Computed values

Calculations on an O atom (bonded to 1 In and 2 Ga at 1.81 to 2.18 Å) in amorphous InGaZnO4 (defect-free, quenched sample 3) with r2SCAN with semicore states (remark: such values missed their lab check; a learned potential made the glass) yield an oxygen-17 quadrupolar coupling C_Q of 5.52 MHz.